With rev-vdW-DF2, we obtain for adsorbed CH3CH(CH3)OH on Ru(0001) bearing 1.3 preadsorbed 2,3-dimethylbutadiene (dmbd) molecules per nm² (1.59 nm² cell, dmbd: 2,3-dimethylbutadiene) a shortest bond from adsorbate O to surface Ru of 2.29 Å, a longest C-C bond length within the adsorbate of 1.52 Å and a C-O bond length within the adsorbate of 1.47 Å.